PET-OMat-S (machine-learned potential) run on Hg5S2Se2Te (R3m) finished: volume = 30.4 A^3/atom
GGA-PBE run on ordered Hg0.5Zn0.5Te (P3m1), under biaxial strain of -0.75% in the (0001) plane finished: volume = 32.8 A^3/atom
MACE-MPA-0 (machine-learned potential) run on Ta2MoCo9 (R3m) finished: elastic stiffness coefficient c44 = 94.06 GPa
GGA-PBE run on alpha-cristobalite-like CO2 (P41212) finished: hole eff. mass (directional harmonic avg.) = 1.465 mₑ, Hill shear modulus = 133.1 GPa, modulus of elasticity (Hill average) = 295.1 GPa, elastic stiffness coefficient c11 = 325.1 GPa, elastic stiffness coefficient c12 = 22.79 GPa, elastic stiffness coefficient c13 = 58.95 GPa [lab value: CO2 (solid, Pa-3): Young's modulus 13.12 GPa (80 K)]